{"formula": "α-cristobalite SiO2(101) with 4.9 single silanols per nm²", "case": "band of the O-H stretch of weakly hydrogen-bonded OH bonded to Hf and Si (mixed with the O-H stretch of hydrogen-bonded OH bonded to Si; one mode per cell) at the reacting site after the step O-HfCl3* + glycol → O-HfCl2(OCH2CH2OH)* + HCl (earlier: HfCl4 binds at O-H and loses Cl as HCl), 1.6 nm² cell", "xc": "DFT (PBEsol)", "remark": "another conformer than in r2SCAN+rVV10; the product may have lower forms", "average length of the stretching bonds [angstrom]": 0.980}